First-principles data

Within r2SCAN meta-GGA, an O atom (bonded to 3 In; 3.05 Å from the defect) at interstitial H (charge +1; as a hydroxyl; nearest metals Zn at 2.4 Å, Ga at 2.5 Å, Ga at 2.6 Å, In at 2.8 Å and In at 3.0 Å) in a-InGaZnO4 at a low density of 4.75 g/cm³ (remark: not checked against measurements; a learned potential made the glass; includes a lasting rearrangement of the glass; without the cell's charged background, about 0.2 eV higher per unit of positive charge; with the core hole its sign may differ) is found to have an O 1s binding energy shift without final-state effects, relative to the O average in the defect-free film of 0.29 eV and an initial-state O 1s core-level shift (CLS) from the same atom's binding energy in the pristine structure of 0.48 eV.